A (100) slab of PdNiInSb (Pmn2₁) (slab thickness = 7.3 Å) was studied in LDA, where its N(E) within ~0.2 eV of E_F equals 0.442 states/eV per atom.

A neutral tungsten-on-tellurium antisite defect (W_Te) in ordered W₀.₅Mo₀.₅STe (P6̄m2) (24-atom supercell) was studied in HSE06 (remark: doubtful: the step to a band edge, which was taken from another method's bands, may not hold here), where its calculated E_gap (HOMO-LUMO) equals 0.000 eV.

Within PET-OMat-S (machine-learned potential), the neutral zinc vacancy (V_Zn) in ordered Mg₀.₅Zn₀.₅Se (R3m) (supercell size: 28 atoms, reference: pure elements) is found to have an E_f of 3.60 eV.

A neutral native fluorine interstitial (Fᵢ) in LiBaF₃ (Pm3̄m) (supercell size: 40 atoms, reference: pure elements) was studied in PBE, where its E_f equals 1.30 eV.